Computed values

Calculations on monoclinic TiTaVCo3Sn2Bi in Cm with r2SCAN yield a theoretical density of 9.75 g cm⁻³, an energy relative to competing phases of 79 meV per atom and a cohesive energy (E_coh) of 4.66 eV atom⁻¹.